DFT results

1. Ta₃C₂N (space group P6₃/mmc), (202̄3) facet: DFT-r2SCAN specific surface energy 2.7 J m-2